DFT results

## Sc2HfPd3Ge3 [Amm2]
PET-OMat-S (machine-learned potential) results
mean atomic volume: 17.4 A^3/atom